DFT results

According to r2SCAN meta-GGA, Ru3Ir [P63/mmc] has a G-modulus of 202 GPa, a Young's modulus E of 509 GPa, a Poisson's coefficient ν of 0.26, a ρ_calc of 15.1 g cm⁻³, a K of 352 GPa and a universal elastic anisotropy index of 0.09. At the r2SCAN meta-GGA level, Cs2In3 [I4/mmm] shows a G-modulus of 12.0 GPa, a Young's modulus E of 29.2 GPa, a Poisson's coefficient ν of 0.22, a ρ_calc of 4.97 g cm⁻³, a K of 17.2 GPa and a universal elastic anisotropy index of 0.76. At the r2SCAN meta-GGA level, barium zinc oxysulfide [Cmcm] shows a G-modulus of 39.4 GPa, a Young's modulus E of 98.8 GPa, a Poisson's coefficient ν of 0.25, a ρ_calc of 5.33 g cm⁻³, a K of 66.5 GPa and a universal elastic anisotropy index of 0.55. At the r2SCAN meta-GGA level, Ta2Pt9Cu [P4/mmm] shows a G-modulus of 100 GPa, a Young's modulus E of 267 GPa, a Poisson's coefficient ν of 0.33, a ρ_calc of 19.8 g cm⁻³, a K of 261 GPa and a universal elastic anisotropy index of 0.42.